Computed values

According to r²SCAN ΔSCF on r²SCAN+rVV10 geometries, a surface Zn atom (bonded to 4 O, and to F of the adsorbate; 1.3 Å below the adsorbate-free surface's top heavy atom) beside reacted F2 (split into F (on Ga and Zn) and F (on Ga)) on non-crystalline InGaZnO$_4$ carrying 6.9 OH per nm² of surface (coverage 0.86 per nm²) (remark: its lab check passed, but had no case like this; one small patch, and a learned potential made the glass; the surface is metastable, as it has a lower form; its calibration, in a metal, may not carry over; other products may be lower) has a core-level Zn 2p3/2 binding energy (from the vacuum level of the adsorbate-free surface, calibrated to one measured line) of 1026.19 eV.